optB86b-vdW run on NbSe2 [P63/mmc] (remark: doubtful: it includes the strain energy of another functional's geometry) finished: ΔHf = -0.87 eV/atom
DFT-PBEsol run on WTaMoRu [P4mm] (remark: without LO-TO splitting) finished: highest phonon wavenumber at q = 0 (without LO–TO splitting) = 249 cm^-1